Computed values

formula & symmetry & case & method & result \\
\hline
Pb3CdSe4 & R-3m & - & HSE06 & calculated band gap 0.93 eV \\
marcasite FeTe$_{2}$ & - & point defect $\mathrm{Mn_{Fe}}$ & r²SCAN, against HSE06's band edges & defect's donor level, below the conduction-band bottom 0.83 eV; defect's deepest level, from the nearer band edge 0.37 eV; defect's acceptor level, above the valence-band top 0.72 eV; defect's classical barrier to capture 1.00 eV; peak energy of the acceptor's emission 0.62 eV \\